DFT results

Hf3NbC2As2 (P3m1) | r2SCAN | density of states at the Fermi level with spin-orbit coupling: 0.43 per eV per atom